Simulation summary

compound, case, theory, E_vac − E_VBM [eV]
MgS, "(001) thin film, roughly 10 Å in thickness, outermost Mg sites occupied by Ca", PBE, 4.56